Computed values

[r²SCAN+rVV10] Pd(001)/orthorhombic perovskite-structured LaInO3(010) interface: interfacial separation = 1.69 angstrom
[r²SCAN+rVV10] Pd(111) on SrO-ended SrTiO3(001) (cubic perovskite structure): interfacial separation = 2.49 angstrom
[r²SCAN+rVV10] Pd(111)/S-terminated 211 MAX-structured Ti2SC(0001) interface: interfacial separation = 2.03 angstrom
[r²SCAN+rVV10] TiN(001)/ZrO2(210) (polar orthorhombic hafnia type) interface: interfacial separation = 1.97 angstrom
[r²SCAN+rVV10] Ni(111)/scheelite-structured CaWO4(001) interface: interfacial separation = 1.70 angstrom
[r²SCAN+rVV10] CoAl(110)/HfO2(111) (baddeleyite type) interface: interfacial separation = 1.55 angstrom
[r²SCAN+rVV10] CuZn(110)/O-terminated delafossite-structured PtCoO2(0001) interface: interfacial separation = 1.92 angstrom
[r²SCAN+rVV10] Ba(110)/bixbyite-structured Sc2O3(110) interface: interfacial separation = 2.25 angstrom
[r²SCAN+rVV10] Cr(110)/BN(110) (zinc blende type) interface: interfacial separation = 1.75 angstrom
[r²SCAN+rVV10] Ag(001)/orthorhombic perovskite-structured YAlO3(100) interface: interfacial separation = 2.17 angstrom
[r²SCAN+rVV10] Os(0001)/La-terminated X1 oxyorthosilicate-structured La2SiO5(010) interface: interfacial separation = 2.09 angstrom
[r²SCAN+rVV10] Nb(110)/Mg-terminated cubic perovskite-structured KMgF3(001) interface: interfacial separation = 2.47 angstrom
[r²SCAN+rVV10] Mo(110)/ZrO2-terminated cubic perovskite-structured BaZrO3(001) interface: interfacial separation = 1.79 angstrom
[r²SCAN+rVV10] Au(001)/wurtzite-structured ZnO(10−10) interface: interfacial separation = 2.11 angstrom
[r²SCAN+rVV10] Ta(110)/β-YF3-structured YF3(001) interface: interfacial separation = 2.16 angstrom
[r²SCAN+rVV10] Os(0001)/Si3N4(0001) (β-silicon nitride type) interface: interfacial separation = 1.75 angstrom